Calculated properties

FeRh3 in P63/mmc, #194 | r²SCAN | formation energy: -0.10 eV per atom